Computed values

Within PBEsol, Mo4Sc3 [I4/mmm] is found to have an average DOS within approximately ±0.2 eV of the Fermi level of 0.982 states/eV per atom, a Hill shear modulus of 59.92 GPa, a VRH Young's modulus of 153.1 GPa, an elastic modulus C11 of 272.0 GPa, an elastic modulus C12 of 63.25 GPa and an elastic modulus C13 of 64.50 GPa.
Within r2SCAN, Cd substituting for Al in ScRhGaAl4 [P4/mmm] (1 in 16) is found to have a unit-cell parameter a of 4.202 Å, a c-axis lattice parameter of 6.728 Å, an average distance from the impurity site to the 11 nearest atoms of 2.871 Å and a per-atom volume change ΔV/V_0 of 1.319 %.
Within optB88-vdW, V_La^{0} in Rh4LaGe2 [P42/mnm] (28-atom simulation cell) is found to have an average DOS within approximately ±0.4 eV of the Fermi level of 0.702 states/eV per atom.
A (110) slab of PtSr2H6 [Cmce] (slab thickness = 7.7 Å) was studied in HSE06, where its film thickness t from the outermost nuclear positions equals 7.050 Å and its smallest interatomic separation equals 1.649 Å.
Within r2SCAN+rVV10, a freestanding sheet of MnTe2S6 [C2/m] (1 ML) is found to have a VBM depth below vacuum of 5.7 eV.
ordered Mg0.5Zn1.5SnO4 [C2/m] was studied in r2SCAN, where its unit-cell parameter a equals 10.50 Å, its unit-cell edge length b equals 6.232 Å and its c-axis lattice parameter equals 5.997 Å.
Within SevenNet-0 (machine-learned potential), RuRh3 [P4/mmm] (remark: without LO-TO splitting) is found to have a highest phonon wavenumber at q = 0 (without LO–TO splitting) of 171 cm⁻¹.
Within r2SCAN+rVV10, Ni_Nb (7-fold site) in Nb5Se4 [I4/m] (1-in-15 replacement) is found to have an average DOS within approximately ±0.4 eV of the Fermi level of 0.470 states/eV per atom.
Within HSE06, ordered LiGaSTe0.25Se0.75 [P1] is found to have a calculated energy gap of 3.3 eV.
A (100) slab of BiIn3Ba [I4mm] (slab thickness = 7.3 Å) was studied in HSE06 (remark: doubtful: it includes the strain energy of another functional's geometry), where its surface energy equals 0.4 J/m2.
Within PBEsol, V4Ti3TaSi4 [I4mm] is found to have a mean atomic volume of 14 Å^3/atom.
Within HSE06, Mn_Co in ZnNiCoTi [I-4m2] (1-in-8 replacement) is found to have a substitutional energy of 1.8 eV.